| formula | space group | system | method | result | measured |
|---|---|---|---|---|---|
| NiAl2GeO6 | P-3m1, trigonal | - | r2SCAN+U | D_calc 4.81 g/cm3; energy relative to the most stable decomposition products 116 meV atom⁻¹ | - |
| TaNb2MoIr2Pt6 | Pmm2 | - | r2SCAN | D_calc 18.07 g/cm3; E_coh 6.87 eV per atom; Fermi-level density of states 0.541 per eV per atom | - |
| CsSc8Te10 | Pmm2, orthorhombic | - | r2SCAN | D_calc 4.94 g/cm3; energy relative to the most stable decomposition products 5 meV atom⁻¹; E_coh 4.35 eV per atom; Fermi-level density of states 0.32 per eV per atom | - |
| Nb5Se4 | I4/m | - | r2SCAN+rVV10 | D_calc 7.69 g/cm3; energy relative to the most stable decomposition products 1 meV atom⁻¹; E_coh 5.78 eV per atom; Fermi-level density of states 0.53 per eV per atom | - |
| SrIrAl | P4/nmm, tetragonal | - | r2SCAN+rVV10 | D_calc 6.97 g/cm3; energy relative to the most stable decomposition products 66 meV atom⁻¹; E_coh 5.04 eV per atom; Fermi-level density of states 0.25 per eV per atom | - |
| Pd6S | P-3m1, trigonal | - | r2SCAN | D_calc 9.85 g/cm3; energy relative to the most stable decomposition products 113 meV atom⁻¹; E_coh 3.97 eV per atom; Fermi-level density of states 1.07 per eV per atom | - |
| BiP5 | R3, rhombohedral | - | r2SCAN | D_calc 3.94 g/cm3; E_coh 3.17 eV per atom | - |
| Co2PdTe6 | P-31m | - | r2SCAN+rVV10 | D_calc 7.91 g/cm3; energy relative to the most stable decomposition products 7 meV atom⁻¹; E_coh 3.51 eV per atom; Fermi-level density of states 0.45 per eV per atom | - |
| BiInSn6Te8 | P4/mmm, tetragonal | - | r2SCAN | D_calc 6.56 g/cm3; energy relative to the most stable decomposition products 28 meV atom⁻¹; E_coh 2.91 eV per atom; Fermi-level density of states 0.14 per eV per atom | - |
| Ca2CuNbO6 | P2_1/c, monoclinic | - | r2SCAN | D_calc 4.84 g/cm3; E_coh 5.72 eV per atom | - |
| HfSiAs | I4/mmm | - | r2SCAN | D_calc 8.79 g/cm3; energy relative to the most stable decomposition products 81 meV atom⁻¹; E_coh 5.32 eV per atom; Fermi-level density of states 0.26 per eV per atom | - |
| NdTaO4 | I41/a | - | r2SCAN | D_calc 7.97 g/cm3; energy relative to the most stable decomposition products 12 meV atom⁻¹ | - |
| TiPd8Zn7 | P4/mmm | - | r2SCAN | D_calc 9.98 g/cm3; E_coh 3.57 eV per atom; Fermi-level density of states 0.381 per eV per atom | - |
| SrZrSiO5 | C2/c, monoclinic | spin-unpolarized | r2SCAN | D_calc 4.41 g/cm3; E_coh 6.71 eV per atom | - |
| LaMg2PN4 | P3_121, trigonal | - | r2SCAN | D_calc 4.51 g/cm3; energy relative to the most stable decomposition products 13 meV atom⁻¹; E_coh 4.95 eV per atom | - |
| NaTa(BO3)2 | R-3 | - | r2SCAN | D_calc 4.88 g/cm3; energy relative to the most stable decomposition products 20 meV atom⁻¹; E_coh 6.58 eV per atom | - |
| Rb2Co3Ni6In6Sn5 | R3m, rhombohedral | - | r2SCAN+rVV10 | D_calc 7.34 g/cm3; energy relative to the most stable decomposition products 80 meV atom⁻¹; E_coh 3.76 eV per atom; Fermi-level density of states 0.43 per eV per atom | - |
| LiCr4N5 | C2/m | - | r2SCAN | D_calc 5.50 g/cm3; energy relative to the most stable decomposition products 45 meV atom⁻¹; E_coh 4.71 eV per atom; Fermi-level density of states 0.09 per eV per atom | - |
| AgCuWTe4 | I222, orthorhombic | - | r2SCAN+rVV10 | D_calc 6.96 g/cm3; energy relative to the most stable decomposition products 72 meV atom⁻¹; E_coh 3.69 eV per atom | - |
| NbSe2 | P-62c, hexagonal | - | r2SCAN+rVV10 | D_calc 5.95 g/cm3; energy relative to the most stable decomposition products 15 meV atom⁻¹; E_coh 5.05 eV per atom; Fermi-level density of states 0.36 per eV per atom | NbSe2 (P63/mmc): density 6.3 g/cm³ |
| Mg3FeO4 | Pm-3m, cubic | - | r2SCAN+U | D_calc 4.18 g/cm3; energy relative to the most stable decomposition products 19 meV atom⁻¹ | - |
| Lu7Pt16Cu8Al | P4/mmm, tetragonal | - | r2SCAN | D_calc 16.05 g/cm3; energy relative to the most stable decomposition products 16 meV atom⁻¹; E_coh 5.77 eV per atom; Fermi-level density of states 0.15 per eV per atom | - |
| KBiTeS | F-43m, cubic | - | r2SCAN+rVV10 | D_calc 5.49 g/cm3; energy relative to the most stable decomposition products 42 meV atom⁻¹; E_coh 3.06 eV per atom | - |
| MgAl2SnP4 | I-4 | - | r2SCAN | D_calc 2.95 g/cm3; energy relative to the most stable decomposition products 13 meV atom⁻¹; E_coh 3.78 eV per atom | - |
| ScCo7Ga16 | P1, triclinic | - | r2SCAN | D_calc 7.33 g/cm3; energy relative to the most stable decomposition products 92 meV atom⁻¹; E_coh 3.62 eV per atom; Fermi-level density of states 0.46 per eV per atom | - |
| RaZn3Se4 | P3121 | - | r2SCAN+rVV10 | D_calc 5.86 g/cm3; energy relative to the most stable decomposition products 45 meV atom⁻¹; E_coh 3.34 eV per atom | - |
| MgMn2Si4O12 | P-1, triclinic | - | r2SCAN+U+rVV10 | D_calc 3.26 g/cm3; energy relative to the most stable decomposition products 21 meV atom⁻¹ | - |
| Te3S2O15 | P-1 | - | r2SCAN+D4 | D_calc 4.61 g/cm3; energy relative to the most stable decomposition products 43 meV atom⁻¹ | - |
| LaPd3Si | P4/nmm, tetragonal | - | r2SCAN | D_calc 8.60 g/cm3; energy relative to the most stable decomposition products 18 meV atom⁻¹; E_coh 5.08 eV per atom; Fermi-level density of states 0.43 per eV per atom | - |
| RbHf6N7 | P3m1, trigonal | - | r2SCAN | D_calc 11.65 g/cm3; energy relative to the most stable decomposition products 21 meV atom⁻¹; E_coh 6.92 eV per atom; Fermi-level density of states 0.11 per eV per atom | - |
| melilite-type Ca2ZnGe2O7 | - | - | r2SCAN | D_calc 4.10 g/cm3; energy relative to the most stable decomposition products 29 meV atom⁻¹; E_coh 5.13 eV per atom | - |
| K9Ni5Sn5O19 | P1, triclinic | - | r2SCAN+U | D_calc 5.07 g/cm3; energy relative to the most stable decomposition products 31 meV atom⁻¹ | - |